Simulation summary

At the rev-vdW-DF2 level, adsorbed MoO(C₆H₆) on Mo(321) shows a minimum Mo-Mo bond length between adsorbate and surface of 2.42 Å, a minimum adsorbate–surface C–Mo distance of 2.19 Å, a minimum adsorbate–surface O–Mo distance of 2.03 Å, a Mo–C bond length in the adsorbate of 2.57 Å, a maximum C-C bond length within the adsorbate of 1.49 Å and a Mo–O bond length in the adsorbate of 2.07 Å.